Calculated properties

With r2SCAN, we obtain for PdV7 (#229) a shear modulus G of 44 GPa and a Young's modulus (Y) of 124 GPa.